Calculations on Sn2SeTe (space group C2/m) with rev-vdW-DF2 yield a mean bond length between the Sn site and its 5 nearest neighbours of 3.063 Å.